Simulation summary

rev-vdW-DF2 predicts that the reaction Rh(acac)(cod)* + O* → Rh(cod)* + CH3C(O)2CHC(CH3)O* on Rh(100) (acac: acetylacetonate, cod: 1,5-cyclooctadiene) (remark: this method missed its lab check; only an estimate, as no saddle converged) has an activation energy relative to the separately adsorbed reactants of 0.76 eV.
optB88-vdW//rev-vdW-DF2 predicts that the reaction Ir(C2H4)2(acac)* + O* → Ir(CH3C(O)CHC(CH2)O)(C2H4)2* + OH* on Ir(100) (acac: acetylacetonate) (remark: the same calculation in rev-vdW-DF2 missed its lab check) has an activation energy relative to the separately adsorbed reactants of 0.67 eV.